1. NaNbTe2 (space group P-6m2, hexagonal), temperature: 300, doping: 20: scattering in proportion to the density of states in r2SCAN with spin-orbit coupling thermoelectric power for 10²⁰ electrons/cm³ at 300 K assuming a relaxation time inversely proportional to the density of states -127 μV/K, thermoelectric power for 10²⁰ holes/cm³ at 300 K in the DOS scattering model 47 μV/K
2. Fe2Sb (0001) surface (space group P-3m1, trigonal), slab: large: RPBE hydrogen adsorption energy calculated with the RPBE functional -0.49 eV, chlorine adsorption energy calculated with the RPBE functional -1.18 eV, ΔE_H* − ΔE_Cl* (RPBE) 0.69 eV
3. Cd(OH)Cl (space group P-3m1, trigonal): r2SCAN mass per unit volume 4.33 g/cm3, E_hull (compound itself excluded from the hull) 68 meV atom⁻¹, cohesion energy 3.10 eV/atom
4. Ti6RuTe2 (space group P-62m, hexagonal): r2SCAN computed bandgap energy 0.00 eV
5. MgZnHfS4 (space group P4122), (110) surface: r2SCAN+rVV10 E_surf 0.76 J/m²
6. Rb4Y2ZnHfO8 (space group Cmce): r2SCAN+rVV10 mass per unit volume 5.88 g/cm3, E_hull (compound itself excluded from the hull) 62 meV atom⁻¹, cohesion energy 5.38 eV/atom
7. K2Ba9Sn3O4 (space group Cmmm), (010) surface: r2SCAN+rVV10 E_surf 0.50 J/m²
8. YNiPt2 (space group P6_3/mmc, hexagonal): r2SCAN bulk modulus 131 GPa
9. YCuTe2 (space group P3m1): r2SCAN optical dielectric constant calculated with r2SCAN 10.78
10. anilite Cu7S4: r2SCAN total magnetic moment per atom 0.00 μB per atom
11. Tl2Sc7N6 (space group P6_3/mmc, hexagonal): r2SCAN+rVV10 shear modulus 97 GPa, modulus of elasticity in tension 241 GPa
12. CsNbTeO6 (space group P4122), (210) surface: r2SCAN E_surf 0.99 J/m²